Calculated properties

| compound | case | theory | remark | result |
|---|---|---|---|---|
| the reaction Ru(CH3CH(CH2)CH3)Cl(CO)3* → RuCl(CO)3* + CH3CH(CH2)CH3* on Al/Ru-terminated RuAl(110) | - | harmonic transition-state theory on rev-vdW-DF2 | this method missed its lab check on barriers; only an estimate, as no saddle converged | log10 of the site-normalized backward rate constant in s⁻¹ at unit coverages, 300 °C -6.0 |
| reaction ZrCp2* → Zr(cyclo[CCHCHCHCH])(Cp)* + H* on Al-terminated D023-ZrAl3(110) | - | harmonic transition-state theory on optB88-vdW//rev-vdW-DF2 | the same calculation in rev-vdW-DF2 missed its lab check on barriers; an adsorbate's ring lies on the surface, and has nearly left its metal | log10 of the site-normalized backward rate constant in s⁻¹ at unit coverages, 300 °C 1.3 |
| the reaction Ti(CH3)2Cp2* + H* → Ti(CH3)Cp2* + CH4* on Si/Ti-terminated C54-TiSi2(131) (axes a < b < c) | - | harmonic transition-state theory on optB88-vdW//rev-vdW-DF2 | the same calculation in rev-vdW-DF2 missed its lab check on barriers; an adsorbate's ring lies on the surface, and has nearly left its metal; only an estimate, as no saddle converged | log10 of the site-normalized backward rate constant in s⁻¹ at unit coverages, 300 °C -6.6 |
| the reaction Mo(PF3)* → Mo* + PF3* on Si-terminated Mo5Si3(110) | - | harmonic transition-state theory on optB88-vdW//rev-vdW-DF2 | the same calculation in rev-vdW-DF2 missed its lab check on barriers | log10 of the site-normalized backward rate constant in s⁻¹ at unit coverages, 300 °C 5.6 |
| reaction Rh(MeCp)* + H* → Rh* + MeCpH* on Rh(100) | MeCpH: 1-methylcyclopentadiene | harmonic transition-state theory on optB88-vdW//rev-vdW-DF2 | the same calculation in rev-vdW-DF2 missed its lab check on barriers; the saddle is only one stage's, and another may be higher; the barrier may be far too high, as the path may not begin at the reactant's lowest pose; DFT didn't follow the whole path | log10 of the site-normalized backward rate constant in s⁻¹ at unit coverages, 300 °C 5.9 |
| the reaction SiH3Cl* → SiH3* + Cl* on Si-terminated PtSi(011) (axes b < a < c) precovered with 5.1 F per nm² | 1.58 nm² cell | harmonic transition-state theory on r²SCAN+rVV10//rev-vdW-DF2 | the same calculation in rev-vdW-DF2 missed its lab check on clean surfaces' barriers; the surface itself rearranges; the layer rearranges into a higher form than its reference, and a lower one may exist | log10 of the site-normalized backward rate constant in s⁻¹ at unit coverages, 300 °C 0.7 |
| elementary step SiH3CH3* → CH3* + SiH3* on the Si-terminated tetragonal MoSi2(112) slab bearing 8.1 Cl per nm² | 1.24 nm² cell | harmonic transition-state theory on r²SCAN+rVV10//rev-vdW-DF2 | the same calculation in rev-vdW-DF2 missed its lab check on clean surfaces' barriers; the surface itself rearranges; the layer rearranges into a higher form than its reference, and a lower one may exist; the layer has a lower arrangement that the search missed; may include a further rebuilding of the surface | log10 of the site-normalized backward rate constant in s⁻¹ at unit coverages, 300 °C -0.8 |
| surface reaction IrH(PF3)4_ads → IrH(PF3)3_ads + PF3_ads on Ir(111) with a P precoverage of 5.0 × 10¹⁴ atoms/cm² | 1.61 nm² cell | harmonic transition-state theory on RPBE//rev-vdW-DF2 | the surface itself rearranges; the layer rearranges into a higher form than its reference, and a lower one may exist | log10 of the site-normalized backward rate constant in s⁻¹ at unit coverages, 300 °C -5.0 |
| reaction Ru(C6H6)* + O* → Ru(cyclo[CCHCHCHCHCH])* + OH* on Ru(0001) | - | harmonic transition-state theory on RPBE//rev-vdW-DF2 | an adsorbate's ring lies on the surface, and has nearly left its metal | log10 of the site-normalized backward rate constant in s⁻¹ at unit coverages, 300 °C 7.3 |
| reaction star-C4* → CCC* + C* on Al/Co-terminated CoAl(110) | star-C4: three bare carbon atoms around a fourth | harmonic transition-state theory on optB88-vdW//rev-vdW-DF2 | the same calculation in rev-vdW-DF2 missed its lab check on barriers; the program warned about an electronic state | log10 of the site-normalized backward rate constant in s⁻¹ at unit coverages, 300 °C -4.5 |
| bond-breaking step that turns adsorbed AlI3 into adsorbed AlI2 plus iodine adatom on Al/Rh-terminated RhAl(110) | - | harmonic transition-state theory on rev-vdW-DF2 | this method missed its lab check on barriers; a pose with a barely broken bond is lower; it probably has a faster way to split; no saddle, as the path falls straight to the products | log10 of the site-normalized backward rate constant in s⁻¹ at unit coverages, 300 °C 9.8 |
| reaction Ni(Cp)* + O* → Ni(cyclo[CCHCHCHCH])* + OH* on Ni(111) | - | harmonic transition-state theory on rev-vdW-DF2 | this method missed its lab check on barriers; an adsorbate's ring lies on the surface, and has nearly left its metal | log10 of the site-normalized backward rate constant in s⁻¹ at unit coverages, 300 °C 3.1 |
| Mo(C6H6)* dissociation into Mo* and C6H6* on O-precovered Mo(321) (16.2 O/nm²) | 1.11 nm² cell | harmonic transition-state theory on optB88-vdW//rev-vdW-DF2 | the same calculation in rev-vdW-DF2 missed its lab check on clean surfaces' barriers; the surface itself rearranges; the layer rearranges into a higher form than its reference, and a lower one may exist; a lower path may have been missed; only an estimate, as no saddle converged | log10 of the site-normalized backward rate constant in s⁻¹ at unit coverages, 300 °C 13.1 |
| reaction Co(tmeda)(C2H5)Cl* → Co(tmeda)Cl* + C2H5* on Co(0001) | tmeda: tetramethylethylenediamine | harmonic transition-state theory on r²SCAN+rVV10//rev-vdW-DF2 | the same calculation in rev-vdW-DF2 missed its lab check on barriers; a pose with a barely broken bond is lower; the path may rise further; the barrier may be far too high, as the path may not begin at the reactant's lowest pose; only an estimate, as no saddle converged | log10 of the site-normalized backward rate constant in s⁻¹ at unit coverages, 300 °C -7.5 |
| SiCl4* scission to SiCl3* + Cl* on Si-terminated ZrSi2 (021) (axis convention c < a < b) | - | harmonic transition-state theory on RPBE//rev-vdW-DF2 | DFT didn't follow the whole path | log10 of the site-normalized backward rate constant in s⁻¹ at unit coverages, 300 °C -3.2; log10 of the reaction probability per gas-surface collision at 300 °C -12.0 |
| reaction Rh(C2H4)2(Cp)* → Rh(cyclo[CCHCHCHCH])(C2H4)2* + H* on Si-terminated MnP-type RhSi(011) (axes b < a < c) | - | harmonic transition-state theory on optB88-vdW//rev-vdW-DF2 | the same calculation in rev-vdW-DF2 missed its lab check on barriers; an adsorbate's ring lies on the surface, and has nearly left its metal | log10 of the site-normalized backward rate constant in s⁻¹ at unit coverages, 300 °C -1.1 |
| elementary step SiH3CH3* → CH3* + SiH3* over the Si termination of Mo3Si(110) in the presence of preadsorbed bromine (7.4 atoms/nm²) | 1.35 nm² cell | harmonic transition-state theory on optB88-vdW//rev-vdW-DF2 | the same calculation in rev-vdW-DF2 missed its lab check on clean surfaces' barriers; the layer rearranges into a higher form than its reference, and a lower one may exist; an adsorbed state may be short-lived | log10 of the site-normalized backward rate constant in s⁻¹ at unit coverages, 300 °C 11.6 |
| W(110) surface reaction step Al(CH3)3Cl(s) + WO2Cl(s) → Al(CH3)2Cl(s) + WO2(CH3)Cl(s), with (s) denoting an adsorbed surface species | - | harmonic transition-state theory on RPBE//rev-vdW-DF2 | only an estimate, as no saddle converged | log10 of the site-normalized backward rate constant in s⁻¹ at unit coverages, 300 °C -0.8 |
| the reaction Si2H6* → SiH3SiH2* + H* on Ni-terminated δ-Ni2Si(100) (axes b < a < c) precovered with 13.4 Si per nm² | 1.05 nm² cell | harmonic transition-state theory on RPBE//rev-vdW-DF2 | the surface itself rearranges | log10 of the site-normalized backward rate constant in s⁻¹ at unit coverages, 300 °C -4.4; log10 of the reaction probability per gas-surface collision at 300 °C -10.8 |
| cleavage of CH2C(CH)NH* into CH2C(CH)N* and H* on the Al/Cu-terminated (101) surface of θ-phase CuAl2 | - | harmonic transition-state theory on r²SCAN+rVV10//rev-vdW-DF2 | the same calculation in rev-vdW-DF2 missed its lab check on barriers | log10 of the site-normalized backward rate constant in s⁻¹ at unit coverages, 300 °C -0.9 |
| reaction I2* → 2 I* on Al-terminated Ni2Al3(10-11) | - | harmonic transition-state theory on RPBE//rev-vdW-DF2 | no saddle, as the path falls straight to the products; a reactant or product has no intact minimum | log10 of the site-normalized backward rate constant in s⁻¹ at unit coverages, 300 °C -10.6 |
| elementary step Si3H8* → SiH3SiH2* + SiH3* over the Si termination of NiSi2(111) in the presence of preadsorbed nickel (15.6 atoms/nm²) | 1.15 nm² cell | harmonic transition-state theory on rev-vdW-DF2 | this method missed its lab check on clean surfaces' barriers; the barrier may be far too high, as the path may not begin at the reactant's lowest pose; the saddle is mainly another motion than the bond's breaking | log10 of the site-normalized backward rate constant in s⁻¹ at unit coverages, 300 °C -1.3; log10 of the reaction probability per gas-surface collision at 300 °C 0.0 |
| surface step Si3H8(ads) → SiH3SiH2(ads) + SiH3(ads) on Ni/Si-terminated NiSi(111) with a preadsorbed acac coverage of 1.9 nm⁻² | 1.54 nm² cell, acac: acetylacetonate | harmonic transition-state theory on rev-vdW-DF2 | this method missed its lab check on clean surfaces' barriers; the surface itself rearranges; only an estimate, as no saddle converged | log10 of the site-normalized backward rate constant in s⁻¹ at unit coverages, 300 °C -5.2; log10 of the reactive uptake coefficient at 300 °C, excluding site blocking by the layer -8.7 |
| the reaction AlCpCl2* → AlCl2* + (Cp)* on Al-terminated NiAl(100) | - | harmonic transition-state theory on optB88-vdW//rev-vdW-DF2 | the same calculation in rev-vdW-DF2 missed its lab check on barriers | log10 of the site-normalized backward rate constant in s⁻¹ at unit coverages, 300 °C 7.9; log10 of the reaction probability per gas-surface collision at 300 °C 0.0 |